DFT results

We ran CCSD(T)//ωB97X-D3(BJ) on the gas-phase reaction CH3CH2OH + Si(OCH3)(OSiH3)3 → Si(OH)(OSiH3)3 + CH3CH2OCH3 (second reactant: a molecular model of a methoxy group; surface modeled: silica) (remark: not checked against measurements) and found that its reaction enthalpy at 298 K is -17.7 kJ/mol.